Computed values

With r²SCAN-D4, we obtain for Mg(pyrazine)2NbOF5 at +0.65% strain a CO$_{2}$ binding strength of 49.0 kJ mol⁻¹, a C$_{2}$H$_{2}$ binding strength of 51.0 kJ mol⁻¹ and a binding energy of xenon of 29.6 kJ mol⁻¹.